1. S⁺ + Co + 2e⁻ channel in the electron ionization of gas-phase CoS: PBE0-D3(BJ)//ωB97X-D3(BJ) (remark: not checked against measurements; the double hybrid and the other functionals disagree) thermochemical threshold at 0 K 13.98 eV
2. (001)-oriented SrVO₃/P4mm-PbZr₀.₅Ti₀.₅O₃/SrVO₃ heterostructure with VO₂-terminated electrodes under short-circuit boundary conditions, 17 cation planes thick, ending in PbO, ordered alloy, cubic perovskite SrVO3 strained to fit the film, abrupt single-domain model: PBEsol with a finer k-mesh on r²SCAN+rVV10 geometries (remark: the same calculation in r2SCAN+rVV10 missed its lab check; sensitive to spin; a band edge is near the Fermi level in r2SCAN+rVV10, so carriers may spill into the film; includes any change in the interface's bonding) ferroelectric modulation of the electron barrier height (polarisation away from minus towards the electrode) 1.08 eV
3. Bi2Te3-type diindium tritelluride in R3̄m, #166, r2SCAN structure: HSE06 (remark: without dispersion, so weakly bound layers or chains may lie too far apart) average Fermi velocity 5.23 ×10⁵ m/s
4. amorphous multicomponent oxide with In, Ga and Zn cations in a mole ratio of 3:1:1, In atom (bonded to 6 O; 3.69 Å from the defect) at an O vacancy holding two H (charge 0; as two H on metals; the missing O was bonded to 2 In and 2 Zn; nearest metals Zn at 1.9 Å, In at 2.2 Å, Zn at 2.5 Å, In at 2.5 Å and Zn at 3.0 Å): r2SCAN (remark: such values missed their lab check, which had only other elements; a learned potential made the glass) quadrupole coupling constant C_Q of ¹¹⁵In -131 MHz, η_Q 0.32
5. clean TiN(100) vs. amorphous Si₃N₄ (4.3 NH₂/nm², 4.3 NH/nm²), initial uptake of bis(ethylcyclopentadienyl)ruthenium after the inhibitor aniline (100 Pa; a full layer wherever it stays), precursor at 10 Pa: transition-state theory on rev-vdW-DF2//r²SCAN+rVV10 (no better than guessing on published processes) (remark: this method missed its lab check on sticking probabilities; first steps on ideal surfaces, not a film's selectivity; one patch of a glass that a learned potential made; the slab has a lower form; this approach missed its lab check on selectivity; uptake on Si3N4 is rough; uptake on TiN(100) may be too low) log10(rate on TiN(100) / rate on Si₃N₄) at 150 °C -10.5, log10(rate on TiN(100) / rate on Si₃N₄) at 250 °C -8.4, log10(rate on TiN(100) / rate on Si₃N₄) at 350 °C -7.0
6. amorphous InGaZnO4 of low density (5.53 g/cm³), Ga atom (bonded to 5 O at 1.87 to 2.06 Å), defect-free, quenched sample 1: r2SCAN (remark: such values missed their lab check; a learned potential made the glass; the sign means little, as η is near 1) ⁷¹Ga quadrupolar coupling constant C_Q 16.7 MHz, η_Q 0.94
7. amorphous HfO₂ surface with an OH density of 6.7 nm⁻², inhibitor layer of trimethoxy(propyl)silane (bound by Si(nPr)(OMe)3 + H* → SiC5H13O2* + CH4O), 1.19 nm² cell: ωB97M-V//r²SCAN+rVV10 (remark: r2SCAN+rVV10 missed its lab check on layers' densities and losses; one patch of a glass that a learned potential made) reaction energy per molecule for raising the grafting density from 0 to 0.8 nm⁻² -1.07 eV, reaction energy per molecule for raising the grafting density from 0.8 to 1.7 nm⁻² -1.19 eV, reaction energy per molecule for raising the grafting density from 1.7 to 2.5 nm⁻² -0.67 eV, reaction energy per molecule for raising the grafting density from 2.5 to 3.3 nm⁻² 0.13 eV
8. the gas-phase protolysis ZrF4 + CH3OH → Zr(CH3O)F3 + HF: transition-state theory with Eckart tunneling on PW6B95-D3(BJ)//ωB97X-D3(BJ) (remark: the same calculation in ωB97M-V missed its lab check on rates; overstated, as the saddle lies below the reactants) log10 of the bimolecular rate constant in cm³/(molecule·s) at 100 °C (high-pressure limit) -14.0, log10 of the bimolecular rate constant in cm³/(molecule·s) at 200 °C (high-pressure limit) -14.0, log10 of the bimolecular rate constant in cm³/(molecule·s) at 300 °C (high-pressure limit) -13.9, log10 of the bimolecular rate constant in cm³/(molecule·s) at 400 °C (high-pressure limit) -13.9
9. gas-phase dissociative ionization e⁻ + aniline → Ph + NH2⁺ + 2 e⁻: PBE0-D3(BJ)//ωB97X-D3(BJ) thermochemical threshold at 0 K 15.49 eV
10. H₂O on NH-covered TiN(111) (θ = 1 ML NH, next-layer N sites), coverage 1.08 per nm², intact: rev-vdW-DF2 (remark: not checked against measurements; an idealized termination) adsorption energy, defined as E(adsorbate/surface) − E(surface) − E(free adsorbate) -0.26 eV
11. gas-phase reaction GeH3(OiPr) → GeH4 + Me2CO: transition-state theory on PBE0-D3(BJ) (remark: not checked against measurements) log10 of the first-order rate coefficient at the high-pressure limit, in s⁻¹, at 200 °C -14.6, log10 of the first-order rate coefficient at the high-pressure limit, in s⁻¹, at 300 °C -9.8, log10 of the first-order rate coefficient at the high-pressure limit, in s⁻¹, at 400 °C -6.4
12. amorphous multicomponent oxide with In, Ga and Zn cations in a mole ratio of 10:1:1, O atom (bonded to 4 In; 3.55 Å from the defect) at interstitial H (charge +1; as a hydroxyl; nearest metals Zn at 2.4 Å, In at 2.6 Å, Ga at 2.6 Å, In at 2.7 Å and In at 2.8 Å): r2SCAN (remark: not checked against measurements; a learned potential made the glass; without the cell's charged background, about 0.2 eV higher per unit of positive charge; with the core hole its sign may differ) O 1s BE shift (initial state only) vs. mean O BE of the defect-free film 0.48 eV, change in the atom's initial-state O 1s binding energy on introducing the defect 0.04 eV
13. Cl-covered Si(001)-(2×1) with rebonded SB step edges, apart from the reacting sites, reaction Cl* + H* → HCl(g) (recombinative desorption) at two neighbouring rebonded atoms at a step's foot (Ge-Cl and Ge-H), 4.73 nm² cell: RPBE//r²SCAN+rVV10 (remark: not checked against measurements; a state with two lone dangling bonds may have a lower, spin-polarized form) net reaction energy to the desorbed, separated products 1.79 eV, reaction energy, final state = products on the surface before desorption 1.57 eV, ΔE_des of the gaseous product 0.22 eV
14. the gas-phase dissociative ionization e⁻ + GaCpMe → GaMe⁺ + Cp + 2 e⁻: ωB97M-V//ωB97X-D3(BJ) (remark: not checked against measurements) thermochemical threshold at 0 K 8.99 eV
15. amorphous In-Ga-Zn oxide (In:Ga:Zn = 1:3:6), O atom (bonded to 1 Ga and 3 Zn; 3.97 Å from the defect) at interstitial H (charge -1; as a hydroxyl; nearest metals Ga at 2.4 Å, Zn at 2.5 Å, Zn at 2.6 Å, Zn at 2.7 Å and Ga at 2.9 Å): r2SCAN (remark: not checked against measurements; a learned potential made the glass; metals trap two of the electrons, and in HSE06 such forms are almost never as stable as charge +1; includes a lasting rearrangement of the glass; without the cell's charged background, about 0.2 eV higher per unit of positive charge; with the core hole its sign may differ) O 1s BE shift (initial state only) vs. mean O BE of the defect-free film 0.29 eV, change in the atom's initial-state O 1s binding energy on introducing the defect 0.00 eV
16. Sc at the (11-21)[1-100] symmetric tilt grain boundary in hcp Ru, substituting for Ru, 2.39 solute atoms per nm²: r²SCAN + Landauer transport (remark: this method missed its lab check on pure metals' clean boundaries; may not be converged) solute-induced increase in specific grain boundary resistance 0.179 fΩ m², areal resistance 0.575 fΩ m², mean electron reflection probability 47.4 %, Landauer–Büttiker conductance per unit area 0.8247 ×10¹⁵ S/m²
17. P21/c-ZrO₂, clamped to the polar phase's (001) plane at -1% biaxial strain, in its own lowest orientation: r²SCAN+rVV10 (remark: not checked against measurements) shortest axis of the pseudocubic unit cell 5.010 Å, pseudocubic lattice parameter b_pc, with a_pc ≤ b_pc ≤ c_pc 5.218 Å, longest edge of the pseudocubic cell 5.313 Å
18. tetragonal (P42/nmc) ZrO2 with Gd on 12.5% of the cation sites and compensating vacancies on 3.12% of the O sites, clamped to the polar phase's (001) plane at 0% biaxial strain, in its own lowest orientation, one quasi-random Zr28Gd4O62 cell: r²SCAN+rVV10 (remark: this method missed its lab check; the tetragonal cell is distorted, and is tetragonal only on average) average low-frequency dielectric constant at constant strain 37.9, static permittivity normal to the film at fixed strain, with its fourfold axis in the film's plane 35.9, smallest principal static relative permittivity, strain-clamped 24.5, intermediate principal static κ at fixed strain 36.0, greatest principal value of the static relative permittivity tensor at zero strain change 53.3
19. amorphous multicomponent oxide with In, Ga and Zn cations in a mole ratio of 3:2:1, O atom (bonded to 4 In; 3.50 Å from the defect) at interstitial H (charge -1; as H on metal; nearest metals Ga at 1.8 Å, In at 2.0 Å, Zn at 2.4 Å, In at 2.5 Å and Ga at 2.8 Å): LAK on r²SCAN geometries (remark: such values missed their lab check; a learned potential made the glass; usually not the lowest form at this charge; includes a lasting rearrangement of the glass) ¹⁷O C_Q 2.62 MHz
20. gas-phase reaction GeH2Cl2 → GeH2Cl + Cl: PBE0-D3(BJ) bond dissociation energy at 298 K (as an enthalpy) 394.1 kJ mol⁻¹, entropy of reaction at 298 K and 1 bar 140 J/(mol K)
21. 8-cation-layer free-standing (100) slab of NaCl-type MgO (Fm-3m), 2×2 cell, with 4 HF taken up on each face per 35 Å² cell: PBEsol on r²SCAN+rVV10 geometries (remark: not checked against measurements; it may have no barrier to the lower form; only metastable) surface energy (mean of both faces, relative to the crystal and free HF at 0 K) -1.36 J/m^2, energy relative to the bulk rock salt (Fm-3m) phase and free HF at 0 K -186.1 meV per cation, adsorption energy per HF relative to the bare film (negative if favorable) -1.292 eV
22. antipolar Pbca-HfO₂ with 18.8% of the host cations replaced by gallium and 4.69% of the oxygen sites left vacant to compensate, stress-free, one quasi-random Hf26Ga6O61 cell: PBEsol (remark: not checked against measurements) calculated energy gap (counting any defect levels) 3.51 eV
23. gallium(III) arsenide, B incorporated on the Ga sublattice (B(Ga)), in its lowest form at each charge: DD-r²SCAN principal value of the isotropic elastic dipole tensor, P, for q = 0 (positive = expansive) -10.0 eV
24. bare Pnma-NiSi(010) (shortest cell edge along b), Cl atom (in AlCl2; bonded to Al, and to Ni of the surface) of reacted AlMeCl2 (split into AlCl2 (on Ni and Si) and CH3 (on Si)), coverage 0.89 per nm²: PBEsol ΔSCF on r²SCAN+rVV10 geometries (remark: not checked against measurements; the thin slab distorts; the surface is metastable, as it has a lower form; other products may be lower) core-level Cl 2p3/2 binding-energy shift (relative to Cl bonded to Al in gaseous AlMeCl2, after adding the adsorbate-free surface's work function) -2.58 eV
25. gas-phase ligand exchange between GaF₃ and Zn(C₂H₅)₂ to form Ga(C₂H₅)F₂ and Zn(C₂H₅)F: PW6B95-D3(BJ)//ωB97X-D3(BJ) (remark: not checked against measurements) enthalpy of reaction at 298 K -62.4 kJ mol⁻¹
26. 6-cation-layer unsupported (001) slab of anatase TiO₂ (space group I41/amd), at -2% biaxial strain, bare: r²SCAN+rVV10 (remark: not checked against measurements; the k-mesh can miss a band edge) average ionization potential of the two surfaces 7.01 eV, average electron affinity (EA) of the top and bottom surfaces 4.58 eV, calculated energy gap (counting any surface states) 2.43 eV
27. aqueous-phase [Mo(H₂O)₆]3+, octahedral, quartet: B3LYP-D4/C-PCM with no outer waters d(Mo–OH2) 2.136 Å
28. zinc(II) oxide, vacancy-vacancy pair (Va(O)–Va(O)), net spin 1 μB at charge +1 and 0 μB at charge 0: HISS (remark: one charge is never the lowest (negative U); the pair isn't bound at some charges; this method missed its lab check) donor level (+/0) above E_v 2.23 eV, donor level (+/0) below E_c 1.24 eV
29. a-Ga₂O₃:H_i, 180-atom sample no. 8: HSE06 (relaxed in HSE06) (remark: a learned potential made the glass; not checked against measurements; the RPA puts such levels lower in energy) (+1/-1) CTL below the CBM (minimum-energy site for each charge, hydridic H only at -1) -0.09 eV, +1/-1 transition level depth below the conduction band edge, from the global-minimum site of each charge state -0.09 eV
30. Sc/Nb-substituted SrTiO₃ in the perovskite structure (1 Ti-site Sc and 1 Ti-site Nb per 8 f.u.), lowest arrangement found, stress-free, space group Cm, pseudocubic axes a ≤ b ≤ c, single domain at 0 K and fixed strain: LDA (remark: the same calculation in r2SCAN+rVV10 missed its lab check; functionals give different space groups; the cell is polar, so this may be a frozen ferroelectric's response; omits the quantum motion that keeps real SrTiO3 non-polar) effective dielectric constant along the b axis over a ±1 MV/cm field range 169, induced polarization along b at 1 MV/cm (stiffer sense) 14.28 μC cm⁻², W_st (1 MV/cm, E ∥ b, stiffer sense) 4.89 J/cm³, induced dipole moment per unit volume at 1 MV/cm along the dielectrically softer sense of b 15.39 μC cm⁻², energy-storage density W at E = 1 MV/cm (E ∥ b, softer polarity) 4.96 J/cm³
31. conversion of one MoO₂I₂(g) with 3 CH₃CH(CH₃)OH(g) to Mo(s), releasing 3 CH₃C(CH₃)O(g), 2 H₂O(g) and 2 HI(g): ωB97M(2) with measured sublimation enthalpies (remark: the same calculation in ωB97M-V missed its lab check) ΔH_298K for the reaction 1.82 eV
32. AlF3 adsorbed on W(110): r²SCAN+rVV10//rev-vdW-DF2 (remark: the same calculation in rev-vdW-DF2 missed its lab check on binding energies) harmonic free energy of adsorption at 10 Pa and 200 °C -1.11 eV, harmonic free energy of adsorption at 10 Pa and 300 °C -0.86 eV, harmonic free energy of adsorption at 10 Pa and 400 °C -0.61 eV